First-principles data

adsorbed N2H4 on a dried amorphous SiO2 surface having strained, exposed Si atoms and 1.4 free OH groups per nm², molecularly adsorbed at 0.69 per nm² / ωB97M-V//r2SCAN+rVV10 (remark: the same calculation in r2SCAN+rVV10 missed its lab check; one small patch, and a learned potential made the glass; the surface is metastable, as it has a lower form) / adsorption energy, defined as E(adsorbate/surface) − E(surface) − E(free adsorbate) -1.74 eV
ZrBr4 adsorbed on hydroxylated α-Al2O3(0001), with 15.3 bridging OH per nm², coverage 0.73 per nm², intact / HSE06-D3//r2SCAN+rVV10 (remark: not checked against measurements) / adsorption energy, defined as E(adsorbate/surface) − E(surface) − E(free adsorbate) -3.16 eV
atomic H adsorbed on bare Si(100), with buckled dimers (p(2×2)), coverage 0.85 per nm² / HSE06-D3//r2SCAN+rVV10 (remark: the same calculation in r2SCAN+rVV10 missed its lab check) / adsorption energy, defined as E(adsorbate/surface) − E(surface) − E(free adsorbate) -3.16 eV / adsorption energy using one-half the total energy of free H2 as the zero -0.89 eV
HfCl4 on a β-Si3N4(0001) substrate with NH2 and NH areal densities of 6.0 and 6.0 nm⁻², respectively, molecularly adsorbed at 0.67 per nm² / HSE06-D3//r2SCAN+rVV10 (remark: not checked against measurements) / adsorption energy, defined as E(adsorbate/surface) − E(surface) − E(free adsorbate) -1.54 eV
SiPh(OMe)3 adsorbed on Mo(110), with half a layer of O in threefold hollows (2×1), molecularly adsorbed at 0.55 per nm² / r2SCAN+rVV10 (remark: not checked against measurements) / adsorption energy, defined as E(adsorbate/surface) − E(surface) − E(free adsorbate) -1.72 eV
HNMe2 adsorbed on amorphous HfO2 with 6.7 F per nm², molecularly adsorbed at 0.84 per nm² / HSE06-D3//r2SCAN+rVV10 (remark: not checked against measurements; one small patch, and a learned potential made the glass; the surface is metastable, as it has a lower form; a bond of the surface opens) / adsorption energy, defined as E(adsorbate/surface) − E(surface) − E(free adsorbate) -1.75 eV
EtOH adsorbed on Ge(100)-(2×1), with one Cl on each dimer atom, molecularly adsorbed at 0.78 per nm² / ωB97M-V//r2SCAN+rVV10 (remark: not checked against measurements) / adsorption energy, defined as E(adsorbate/surface) − E(surface) − E(free adsorbate) -0.48 eV
Ru(C2H5)Cp(CO)2 adsorbed on Ru(0001) precovered with 3.8 NH per nm², slab area 1.59 × 10⁻¹⁴ cm² per cell / optB88-vdW//rev-vdW-DF2 (remark: the same calculation in rev-vdW-DF2 missed its lab check on clean surfaces) / energy of adsorption (negative = exothermic) -2.25 eV / adsorption energy penalty vs. the clean surface (positive = weaker binding) 0.40 eV
cyclo[CH(SiCl3)CHCHCHCH] adsorbate on the Ni-terminated δ-Ni2Si(100) facet (axes b < a < c) / rev-vdW-DF2 (remark: this method missed its lab check) / energy of adsorption (negative = exothermic) -2.21 eV / formation energy w.r.t. HCl(g) + SiH4(g) + CH4(g) + H2(g) 1.23 eV